Computed values

Si4GePt3 in R3, No. 146 by MACE-MPA-0 (machine-learned potential) → formation energy -0.22 eV per atom
BeHgZn2Te4 in I-4 by hybrid DFT (HSE06) → formation energy -0.48 eV per atom
BaBi2S3O3 in Cm, No. 8 by SevenNet-0 (machine-learned potential) → formation energy -0.82 eV per atom
Sn3Se4 in C2/m, No. 12 by r2SCAN+rVV10 (remark: doubtful: it includes the strain energy of another functional's geometry) → formation energy -0.40 eV per atom
CdTiN2 in R-3m, No. 166 by MACE-MPA-0 (machine-learned potential) → formation energy -0.62 eV per atom
WReS3Te in P3m1, No. 156 by r2SCAN+D3(BJ) → formation energy -0.54 eV per atom
ordered Cd0.5Zn0.5Se0.25Te0.75 in P3m1, No. 156 by DFT (r2SCAN) → formation energy -0.57 eV per atom
ordered Mg0.5Zn1.5Pd in P6/mmm, No. 191 by r2SCAN+SOC → formation energy -0.45 eV per atom